Computed values

r2SCAN meta-GGA predicts that ordered ZnTe₀.₂Se₀.₈ (Immm) has a density of 6.471 g/cm³, a mean distance to the nearest neighbour of 2.614 Å, a lattice constant a of 3.774 Å, a lattice constant b of 5.437 Å, a lattice constant c of 19.27 Å and a mean distance from the Zn site to its 6 nearest neighbours of 2.707 Å.

HSE06 hybrid DFT gives IrB (P6₃/mmc) a density of states within about 0.2 eV of the Fermi level of 0.109 states/eV per atom.

DFT (PBEsol) predicts that BaZnO₂ (P3₁21) has a static permittivity of 14.6.

PBEsol+DMFT gives ordered MoGe₀.₂₅Sn₀.₇₅ (P4̄3m) a largest lasting moment of a d shell in the paramagnet of 1.905 μB and a largest instantaneous moment of a d shell of 2.568 μB.

DFT (PBEsol) gives MgCd3HgTe5 (R3m) an elastic constant C13 of 27.32 GPa, an elastic constant C33 of 64.80 GPa, an elastic constant C44 of 11.69 GPa, a Poisson's ratio (Hill average) of 0.348, a longitudinal speed of sound in a polycrystal of 3.160 km/s and a transverse speed of sound in a polycrystal of 1.524 km/s.

r2SCAN meta-GGA gives CaPdTe (I41md) (remark: without LO-TO splitting) a top optical phonon of 197 cm⁻¹.

DFT-LDA gives Cs2MoBr5 (P4/mmm) (remark: not the ground state) a density of states within about 0.2 eV of the Fermi level of 0.463 states/eV per atom, a spin polarisation near the Fermi level of 100 % and a largest spin moment on one atom of 2.277 μB.

PET-OMAD-S (machine-learned potential) gives W₃Zn₂CdGe₆ (Fmmm) (remark: without LO-TO splitting) a top optical phonon of 226 cm⁻¹.